Computed values

| Formula | Space group | Case | Theory | Remark | Surface energy [J/m2] |
|---|---|---|---|---|---|
| Pd6AuIn8 | R-3, No. 148 | (11-20) facet, 7.8 Å film | DFT-HSE06 | doubtful: it includes the strain energy of another functional's geometry | 1.11 |
| Co4NiCu2 | R-3m, No. 166 | (11-20) facet, 6.2 Å film | EAM (force field) | - | 2.07 |
| CaPdAs2 | Cmcm, No. 63 | (001) facet, 6.9 Å film | MS-B86bl | doubtful: it includes the strain energy of another functional's geometry | 0.54 |
| CrRh5 | P-62m, No. 189 | (10-10) facet, 8.0 Å film | DFT-HSE06 | doubtful: it includes the strain energy of another functional's geometry | 2.69 |
| FeCoNi4 | Pmm2, No. 25 | (110) facet, 4.0 Å film | PET-OMat-S (machine-learned potential) | - | 2.01 |
| ZrPdIn2 | Cmcm, No. 63 | (001) facet, 3.5 Å film | r2SCAN+SOC | - | 1.55 |
| TiTaNbIr | F-43m, No. 216 | (110) facet, 6.7 Å film | DFT-PBEsol | - | 2.71 |
| BaAg2Al2 | P4/nmm, No. 129 | (100) facet, 9.2 Å film | DFT-PBEsol | - | 0.85 |
| NbMo4 | I4/m, No. 87 | (100) facet, 10.6 Å film | HISS | doubtful: it includes the strain energy of another functional's geometry | 3.67 |
| TaPt | P4/mmm | (110) surface, 13.8 Å film | DFT-r2SCAN | - | 2.77 |
| Fe3Al5 | P4/mmm, No. 123 | (110) facet, 8.3 Å film | PET-OMat-S (machine-learned potential) | - | 1.81 |
| ordered Sr0.5Ca1.5Ge | Pmc21, No. 26 | (110) facet, 12.8 Å film | DFT-r2SCAN | - | 0.75 |